DFT results

HSE06 predicts that a vacant boron site complexed with silicon at the boron position in cubic BAs has a binding energy (positive if they attract) (Fermi level at the valence band's top) of 0.27 eV, a binding energy (positive if they attract) (Fermi level at mid-gap) of 1.00 eV, a binding energy (positive if they attract) (Fermi level at the conduction band's bottom) of 1.61 eV and a binding energy (positive if they attract) (between neutral defects) of 1.98 eV.

r²SCAN+rVV10 with HSE06 band edges predicts that interstitial H in BaP4Te2 (space group Pnma) (remark: further charges may be stable) has a transition level above valence band (+1/-1) of 0.97 eV and a transition level below conduction band (+1/-1) of 0.74 eV.